DFT-PBEsol gives ZrTi₂N (Cmmm, no. 65) a lowest Γ-point phonon frequency excluding acoustic modes (imaginary reported as negative) of 176.9 cm⁻¹. DFT-HSE06 gives Sc₂Bi₄O₉ (C2/m, no. 12) a calculated E_gap of 1.77 eV.